Simulation summary

| Crystal | Symmetry | Theory | Remark | Volume [Å³/atom] |
|---|---|---|---|---|
| V2ZrN3 | #123 | DFT-r2SCAN | - | 10 |
| L12 FeCu3 | Pm-3m | WC | not the ground state | 11 |